Calculated properties

rev-vdW-DF2 run on PbSe, two-dimensional crystal, bilayer, one layer rotated by 180°, Pb at the hollow site (remark: doubtful) finished: ionization potential (IP) = 6.2 eV
PBE run on NiBr2, sheet, two layers, parallel, Br over a deeper Br finished: ionization potential (IP) = 5.9 eV
PBE run on MoTe2, two-dimensional crystal, 2L, θ = 180°, Te atop Mo finished: ionization potential (IP) = 4.8 eV
rSCAN run on Bi2Te3, two-dimensional crystal finished: ionization potential (IP) = 5.6 eV